1. BiAlO₃ (space group R3m, No. 160): DFT-r2SCAN (remark: doubtful: it includes the strain energy of another functional's geometry) total energy with respect to the R3c structure 3.75 meV atom⁻¹
2. LiTaO₃ (space group Cmcm, No. 63): r2SCAN+rVV10 (remark: doubtful: it includes the strain energy of another functional's geometry) total energy with respect to the R3c structure 234.6 meV atom⁻¹
3. BiFeO₃ (space group R3m, No. 160): DFT-PBE (remark: doubtful: it includes the strain energy of another functional's geometry) total energy with respect to the R3c structure 23.93 meV atom⁻¹
4. paraelectric LiNbO3 (space group R-3c): SevenNet-l3i5 (machine-learned potential) total energy with respect to the R3c structure 30.11 meV atom⁻¹
5. TiRuO₃ (space group Cc, No. 9): revTPSS (remark: doubtful: it includes the strain energy of another functional's geometry) total energy with respect to the R3c structure -2.02 meV atom⁻¹
6. BiScO3 (space group R3m): DFT-PBE total energy with respect to the R3c structure 27.81 meV atom⁻¹